Computed values

With r2SCAN, we obtain for Er2PbS4 (space group Pnma) (remark: 4f levels left out) an energy above hull of 0.0 meV/atom, a density of 6.59 g/cm³ and a formation energy with spin-orbit coupling of -1.876 eV/atom. Experimentally, Er2PbS4 (orthorhombic, Cmc21) has a density of 6.616 g/cm³ (calculated from X-ray cell).
Calculations on Ti<sub>5</sub>O<sub>2</sub> (space group C2/c) with r2SCAN (remark: metallic, and in good metals electrons carry most of the heat) yield a bulk over shear modulus of 1.99, a longitudinal sound speed of 7.70 km/s, a transverse sound speed of 4.22 km/s, a mean sound speed of 4.71 km/s, a Debye temperature of 597 K and a minimum lattice thermal conductivity of 1.6 W/(m K).
With r2SCAN+U+rVV10, we obtain for CsZn2MnI8 (space group R-3) a theoretical band gap of 0.00 eV.
Calculations on Ca<sub>3</sub>Fe<sub>2</sub>N<sub>4</sub> (space group Imm2) with r2SCAN yield an electron mass (along c) of 0.91 m_e, an electron mass (along b) of 2.6 m_e and an electron mass (along a) of 6.9 m_e.